First-principles data

Formula; Space group; Functional; Remark; Heat of formation [eV/atom]
MgRuAs; P6̄2m; r2SCAN+SOC; -; -0.44
Cs₂AgAuTe₂; P6̄m2; DFT (PBEsol); -; -0.65
La₄Cs₄SeS₃Te₄; R3m; hybrid DFT (HSE06); -; -1.87
Sc₄P₃Se; Pm3̄m; MS1; -; -1.65
Pd₂NiAu₃Sn₆; C2/m; hybrid DFT (HSE06); doubtful: it includes the strain energy of another functional's geometry; -0.34
BaCa₃Ru₄O₁₂; Pm; DFT (PBEsol); -; -1.90
Nb₄Ag₃; P6/mmm; DFT (PBEsol); -; 0.28
Y3AsP2O12; C222; DFT (PBEsol); -; -2.64
Ni₇PtSn₈; P3̄m1; BEEF-vdW; doubtful: it includes the strain energy of another functional's geometry; -0.25
GeSeTe; Pmm2; vdW-DF3-opt2; doubtful: it includes the strain energy of another functional's geometry; -0.05
InGa₄As₅; Cm; PET-OMat-S (machine-learned potential); -; -0.30
Zr5ScSn2; I4/mmm; hybrid DFT (HSE06); doubtful: it includes the strain energy of another functional's geometry; -0.39